compound & space group & case & method & remark & smallest-magnitude principal value of the ¹⁹F hyperfine tensor [MHz] & intermediate-magnitude principal value of the ¹⁹F hyperfine tensor [MHz] & ¹⁹F principal hyperfine coupling constant (largest in magnitude) [MHz] & core contribution to the ¹⁹F Fermi-contact hyperfine coupling [MHz] \\
\hline
HfO2 & Pca21 & C on O's site next to F on O's site, charge 0, spin 1/2, on the O site with 3 Hf at a mean 2.10 Å and the O site with 4 Hf at a mean 2.18 Å, about C1 symmetry, nucleus: F with 3 Hf at 2.19 to 2.29 Å and 1 O at 2.44 Å, part of the defect, 2.79 Å from the atom with the most spin & HSE06 & this charge is never the stable one; the electron may be partly the host's own; in a test radical the isotropic part was over 25% off the all-electron value & 0.19 & -7.75 & -9.88 & -0.24 \\